Within LC-ωPBE-D3(BJ)/SMD//B3LYP-D4, the breaking of the Si-C bond in a cluster model of SiC or SiCO, Si(OH)₃-CH₂SiH₃, through acid hydrolysis with H₃O⁺ in water (microsolvated by 3 additional H2O, c(etchant) = 1 mol/L, dissociative path) (remark: this method missed its lab check; probably too high, as the hydronium must stay beside the bond) is found to have a Gibbs free energy of association of the separated reactants into the reactant complex at 25 °C of 29.7 kJ mol⁻¹, a G(TS1) − G(separated reactants) for H transfer at 25 °C of 165.8 kJ mol⁻¹, a ΔG(IM1) vs. separated reactants (bond intact, 25 °C) of 147.6 kJ mol⁻¹, a relative free energy of TS2 at 25 °C (Si-C cleavage and H transfer, separated reactants taken as zero) of 157.7 kJ mol⁻¹, a free-energy change at 25 °C from the separated reactants to the second intermediate (in which the bond is broken and the site left vacant) of 144.3 kJ mol⁻¹ and a Gibbs energy of the third intermediate relative to the separated reactants (with the bond broken and nothing in its place, 25 °C) of 126.6 kJ/mol.

Within r²SCAN on r²SCAN+rVV10 geometries, a Si atom (bonded to 3 Cl and Si) of intact adsorbed Si2Cl6 on Ru(0001), with a quarter layer of O in hcp hollows (2×2) (coverage 0.99 per nm²) (remark: at best metastable, as a reacted form is lower) is found to have an initial-state Bader charge of Si (no core hole) of 1.90 e, a Bader charge on Si in the core-hole state, including the charge of the hole of 1.28 e and an increase in the adsorbate's Bader electron population with the core hole (an overestimate of the charge transfer) of 0.82.

the gas-phase dissociation SiMe2(NMe2)⁻ → SiMe2 + NMe2⁻ was studied in ωB97M-V//ωB97X-D3(BJ) (remark: not checked against measurements), where its 0 K dissociation energy equals 3.21 eV.

An O atom (bonded to 2 In, 1 Ga and 1 Zn; 2.52 Å from the defect) at interstitial H (charge -1; as H on metal; nearest metals Zn at 1.6 Å, In at 1.8 Å, Ga at 2.5 Å, Zn at 3.0 Å and In at 3.2 Å) in a-InGaZnO₄ obtained at a quenching rate of 270 K ps⁻¹ was studied in r2SCAN (remark: not checked against measurements; a learned potential made the glass; usually not the lowest form at this charge; without the cell's charged background, about 0.2 eV higher per unit of positive charge; with the core hole its sign may differ), where its initial-state ΔBE(O 1s) vs. the O mean in the defect-free film equals -0.27 eV and its initial-state O 1s core-level binding energy shift relative to the same atom in the defect-free structure equals -0.03 eV.

Within RPBE//rev-vdW-DF2, the reaction Ir(EtCp)(cod)* → Ir(EtCp)* + cod* on Ir(211) (cod: 1,5-cyclooctadiene) (remark: the barrier may be far too high, as the path may not begin at the reactant's lowest pose; the saddle is mainly another motion than the bond's breaking) is found to have an E_a from the adsorbed reactant of 2.24 eV and a TS energy vs. gas-phase reactant of 1.63 eV.

the gas-phase reaction TiCl4 + H2O → TiCl3(OH) + HCl was studied in ωB97M(2)//PBE0-D3(BJ) (remark: not checked against measurements; the barrier from the reactants' complex may be much higher), where its ΔH‡ (298 K), one step, relative to separated reactants equals 46.2 kJ mol⁻¹.

Within ωB97M-V//ωB97X-D3(BJ), the gas-phase dissociative electron attachment e⁻ + Ta(NtBu)(NMe2)2 → Ta(NMe2)2 + NtBu⁻ (remark: not checked against measurements) is found to have a reaction threshold energy from thermochemistry at 0 K of 5.54 eV.

A Zn atom (neighbours O at 1.96, 1.97, 1.98 and 2.11 Å; H at 1.74 Å; nearest metal Zn at 2.90 Å; 1.74 Å from the defect) at interstitial H (charge 0; as H on metal; nearest metals Zn at 1.7 Å, In at 2.5 Å, Zn at 3.1 Å, In at 3.1 Å and In at 3.3 Å) in amorphous In-Ga-Zn oxide (In:Ga:Zn = 5:1:6) was studied in r2SCAN (remark: a learned potential made the glass; the structure isn't a minimum in HSE06; this form is never the stable one in HSE06), where its l = 0 component of the spin population in the atom's PAW augmentation sphere equals -0.018 electrons, its α minus β p-electron population in the atom's PAW sphere equals -0.006 electrons and its net spin of d character in the atom's projector augmented-wave sphere equals 0.084 electrons.

Within detailed balance with unit sticking on r²SCAN+rVV10//rev-vdW-DF2, AlHCl2 adsorbed on Al/Ni-terminated NiAl(110) (remark: the same calculation in rev-vdW-DF2 missed its lab check on binding energies) is found to have a log10 k_des (s⁻¹) at 200 °C of -6.5, a log10 k_des (s⁻¹) at 300 °C of -2.5 and a log10 k_des (s⁻¹) at 400 °C of 0.3.

Within ωB97M-V/SMD//B3LYP-D4, the aqueous cleavage of the Si-H bond of Si(SiH3)(NH2)(OH)-H (a cluster model of silicon with nitrogen) by HF (3 further explicit waters, etchant at 1 mol/L, associative path) (remark: this method missed its lab check; probably overstates the barrier, as another protonated group would leave first) is found to have an effective activation Gibbs energy at 25 °C (maximum rise above the lowest preceding minimum, reactants and off-path minima included) of 97.7 kJ mol⁻¹, a decadic logarithm of the Eyring–Polanyi rate per bond in s⁻¹ at 25 °C with etchant at 1 mol dm⁻³ of -4.3 and a dilute-limit log k at 25 °C (k = second-order Eyring rate constant per bond in M⁻¹ s⁻¹) of 2.8.

gaseous W(CO)4(NCMe)⁻ (doublet, anion of: (acetonitrile)tetracarbonyltungsten) was studied in ωB97X-D3(BJ), where its highest Hirshfeld spin population on one carbonyl ligand equals 0.25 and its Hirshfeld spin population on the acetonitrile ligand equals 0.12.

Within r²SCAN ΔSCF on r²SCAN+rVV10 geometries, an N atom (bonded to 2 N) of gaseous 1,3-diisopropyltriazene (Htriaz) (free molecule) is found to have a N 1s BE (vs. E_vac, one-point calibration to experiment) of 406.37 eV, a ΔE_B(N 1s) relative to N bound to 3 H in NH₃(g) of 0.85 eV, an initial-state contribution to the N 1s core-level shift relative to N bonded to 3 H in gas-phase NH₃ of 2.42 eV and a N 1s BE shift due to final-state effects, referenced to N with 3 bonded H neighbors in NH₃ vapor of -1.57 eV.

Within scalar-relativistic Hartree-Fock, an isolated neutral Sc–Zr atom pair (lowest-energy state found, with respect to the isolated atoms) (remark: not checked against measurements) is found to have an interaction energy at a separation of 1.2 Å of 57.20 eV, an interaction energy at a separation of 1.3 Å of 38.30 eV, an interaction energy at a separation of 1.4 Å of 25.76 eV, an interaction energy at a separation of 1.5 Å of 17.40 eV, an interaction energy at a separation of 1.6 Å of 11.90 eV and an interaction energy at a separation of 1.8 Å of 5.707 eV.

Within transition-state theory on rev-vdW-DF2//r²SCAN+rVV10, the reaction Ru(tmm)(CO)3 → Ru(tmm)(CO)2* + CO (Ru(tmm)(CO)3 = tricarbonyl(trimethylenemethane)ruthenium) at a full inhibitor layer of acetic acid (bound by AcOH + OH* → C2H3O2* + H2O; 4.1 per nm²) on OH-terminated a-MoO₃ (4.1 OH/nm²) as a model for molybdenum native oxide (1.46 nm² surface unit cell, gas-phase pressure of 10 Pa) (remark: not checked against measurements; a structure isn't fully relaxed; from a constrained structure, not a true saddle; one patch of a glass that a learned potential made; the reference layer relaxed to a lower form; with estimated vibrations) is found to have an Arrhenius activation energy referenced to the adsorbed state at 250 °C of 1.66 eV, a log10 of the first-order rate constant for reaction of the adsorbed species, in s⁻¹, at 250 °C of -2.6 and a decadic logarithm of the reverse reaction rate constant, k in s⁻¹, at 250 °C of 6.8.

Within rev-vdW-DF2//r²SCAN+rVV10, the reaction SiH2Cl* + H* → SiH2* + HCl(g) (elimination from an adsorbed fragment; the group's Cl leaves with the other site's H) at neighbouring atoms of two dimers in one row (Ge-SiH2Cl and Ge-H) on H-terminated Ge(001)-(2×1) except at the reaction site (surface supercell of 2.56 nm²) (remark: not checked against measurements) is found to have a reaction energy to infinitely separated products (best site among those sampled) of 1.64 eV.

Within ωB97M-V/SMD//B3LYP-D4, the aqueous cleavage of the Zn-O bond of Zn(OH)(H2O)2-OSn(OH)3 (a cluster model of an oxide of In, Ga, Zn or Sn, such as IGZO or ITO) by H3PO4 (3 further explicit waters, etchant at 1 mol/L, a path on which the metal first binds the new group) (remark: this method missed its lab check; the metal has fewer neighbors than in many solids, so may react far more easily than its film; the metal may hold too few waters; ωB97M-V's barriers on metals are below measured ones; forms with a further bridge, which can be much lower, were left out) is found to have a Gibbs free energy barrier at 25 °C (largest rise from the reactants or any preceding minimum) of 14.1 kJ mol⁻¹ and a decadic logarithm of the Eyring–Polanyi rate per bond in s⁻¹ at 25 °C with etchant at 1 mol dm⁻³ of 10.3.

delta-Ni₂Si (monocrystalline with (111) top facet, current flow along [1-10], zero surface specularity) was studied in r²SCAN + a Boltzmann size-effect model (remark: not checked against measurements; its bulk resistivity comes from a calculation that missed its lab check), where its electrical resistivity at T = 295 K for a square cross-section interconnect line with 5 nm width equals 39.1 micro-ohm cm, its electrical resistivity at T = 295 K for a square cross-section interconnect line with 10 nm width equals 27.8 micro-ohm cm and its electrical resistivity at T = 295 K for a square cross-section interconnect line with 20 nm width equals 22.1 micro-ohm cm.

NH₃* on Al-terminated RuAl(100) was studied in r²SCAN+rVV10//rev-vdW-DF2 (remark: the same calculation in rev-vdW-DF2 missed its lab check), where its adsorption energy E_ads (negative = bound) equals -1.00 eV.

Within RPBE on rescaled r²SCAN geometries, Mo (Im-3m, cubic) (remark: not checked against measurements) is found to have a ballistic conductance per cross-sectional area of the bulk crystal for [110] transport at 300 K of 1.17 ×10¹⁵ S/m².

Cᵢ in beta-Si₃N₄ (P6₃/m, hexagonal) (charge +1, spin 1/2, about C1 symmetry, nucleus: N with 1 C at 1.36 Å and 2 Si at 1.72 Å, 1.36 Å from the atom with the most spin) was studied in r²SCAN on HSE06 geometries (remark: in a test radical the isotropic part was over 25% off the all-electron value), where its isotropic part of the nitrogen-14 hyperfine tensor equals 1.05 MHz and its ¹⁴N anisotropic hyperfine constant b (A∥ = a + 2b) equals 3.62 MHz.

a 2-atom Mo cluster on α-cristobalite SiO2(101) with 4.9 Si-H per nm² (unreacted with the surface) was studied in r²SCAN+rVV10 (remark: this method missed its lab check; rests on an intact structure that is metastable against reacting with the surface), where its energy of the heaped or upright form less the flat-lying form equals 0.07 eV.

Within CCSD(T)//ωB97X-D3(BJ), the gas-phase dissociation GeMe2Br2 → GeMe2Br + Br (remark: not checked against measurements) is found to have a 0 K bond dissociation energy of 3.64 eV.

The V_O–V_O complex in beta-Ga₂O₃ (charge +2, on the O site with 3 Ga at 1.84 to 1.94 Å, atom: Ga with 2 O at 1.86 Å and 1 Ga at 2.50 Å, 1.4 Å from the defect) was studied in HSE06 ΔSCF on r²SCAN geometries (remark: such values missed their lab check, which had only other elements), where its ΔE_B(Ga 2p) relative to the same site in the perfect lattice equals 1.03 eV and its Ga 2p core-level binding energy shift relative to the average over Ga sites in the perfect crystal equals 1.07 eV.

Within r²SCAN ΔSCF on r²SCAN+rVV10 geometries, a Hf atom (bonded to 4 Cl, and to O and F of the surface) of intact adsorbed HfCl4 on (001) facet of monoclinic-phase HfO₂, fluorinated to 7.6 bridging F per nm² (adsorbate coverage of 0.95 per nm²) (remark: its lab check passed, but had no case like this; one of several forms of this termination; the surface is metastable, as it has a lower form; less sure for a transition metal in a compound) is found to have a ΔE_B(Hf 4f7/2) relative to the substrate line of 0.48 eV, an initial-state Hf 4f7/2 chemical shift referenced to the substrate signal of 0.25 eV and a final-state (screening) contribution to the Hf 4f7/2 binding energy shift from the substrate line of 0.23 eV.

gaseous SiCl(OMe)⁻ (doublet, anion of: chloro(methoxo)silicon) was studied in ωB97X-D3(BJ), where its charge on the Si atom from Hirshfeld population analysis (HPA) equals -0.26 e, its charge on the Cl atom from Hirshfeld population analysis (HPA) equals -0.39 e, its Hirshfeld fragment charge of CH3O equals -0.35 e, its Si Hirshfeld spin population equals 0.82, its Cl Hirshfeld spin population equals 0.07 and its Hirshfeld spin density on the methoxy group equals 0.11.

The Au_Si–Oᵢ complex in diamond cubic Si (charge 0, spin 1/2, about Cs symmetry, nucleus: Si with 3 Si at 2.33 to 2.36 Å and 1 Au at 2.42 Å, with the most spin, mean of 2 alike) was studied in r²SCAN on HSE06 geometries, where its spin density integrated over the atom's Voronoi cell equals 0.175 electrons.

Within r²SCAN molecular dynamics, the recoil ejection of Cl from the surface of clean W(110) + 1.2 Cl/nm² (PKA: outermost Cl with 3 Cl–W bonds to the surface, E_PKA = 4.43 eV, direction: outward normal, cell: 0.85 nm², temperature: 0 K, one trajectory) is found to have a Cl rise (t = 10.55 fs) of 0.50 angstrom, a Cl rise (t = 23.26 fs) of 1.04 angstrom, a Cl rise (t = 38.57 fs) of 1.57 angstrom, a Cl rise (t = 54.12 fs) of 2.01 angstrom, a Cl rise (t = 77.09 fs) of 2.54 angstrom and a Cl rise (t = 103.72 fs) of 3.05 angstrom.

Within ωB97M-V//ωB97X-D3(BJ), the gas-phase dissociation Si(OH)(OMe)2⁻ → Si(OH)(OMe) + OCH3⁻ (remark: not checked against measurements) is found to have a 0 K dissociation energy of 2.68 eV.

Within PBEsol, Ir on Ta's site in Ta (Im-3m) (remark: this method missed its lab check) is found to have a principal value of the isotropic elastic dipole tensor, P (positive = expansive) of -6.5 eV.

the saddle point for the gas-phase TaCl₅ + HCOOH → Ta(HCOO)Cl₄ + HCl protonolysis reaction (along the singlet reaction coordinate) was studied in ωB97X-D3(BJ), where its interatomic distance R(Ta-Cl) of the cleaving bond equals 2.83 angstrom, its Mayer bond order of the breaking Ta–Cl bond equals 0.32, its interatomic distance R(H-O) of the cleaving bond equals 4.08 angstrom, its Mayer bond order of the breaking H–O bond equals 0.00, its bond-forming Ta···O distance equals 1.91 angstrom and its Mayer bond order of the forming Ta-O bond equals 1.04.

Within r²SCAN + Boltzmann transport, one fluorine atom per cell adsorbed on CsCl-type ScAl(110) (slab supercell with a 128 Å² surface area per side) (remark: this method missed its lab check on pure metals; the bare face reconstructs in this cell) is found to have a 1 − p, with p the Fuchs specularity parameter (0 for specular reflection) of 0.174, a surface-scattering contribution to the resistivity–thickness product per surface, thick-film limit, averaged over current directions of 6.58 μΩ cm nm, a thickness-normalised excess resistivity Δρ·d for one surface of a thick film, current in the [001] direction of 5.64 μΩ cm nm, a thickness-normalised excess resistivity Δρ·d for one surface of a thick film, current in the [1-10] direction of 7.48 μΩ cm nm, a diffuse electron scattering cross section per defect of 17.0 Å² and an increase in ρt over the clean surface, normalized to 1 defect per nm² of 6.42 μΩ cm nm.

Within HSE06 on r²SCAN geometries, the (0001) intrinsic stacking fault with ...ABABCBCB... stacking in AlN (P6₃mc, hexagonal) (3% out-of-plane tensile strain, with work against the resulting constant stress counted in the energy, periodic array with 49 Å spacing) (remark: not checked against measurements) is found to have a computed narrowing of the energy gap E_g of 0.077 eV, a ΔE_v relative to the perfect crystal of 0.052 eV, a ΔE_c relative to the perfect crystal (positive = higher in energy) of -0.025 eV and a computed band gap of the unfaulted crystal of 5.416 eV.